DFT results

| formula | symmetry | system | theory | remark | density of states within about 0.4 eV of the Fermi level [states/eV per atom] |
|---|---|---|---|---|---|
| MgAu6Zn5 | C2/m | neutral zinc vacancy (site 3 of 3), 24-atom cell | r²SCAN | doubtful | 0.238 |
| HfZrTaSi6 | P2 | neutral hafnium vacancy, 36-atom cell | TASK | - | 0.284 |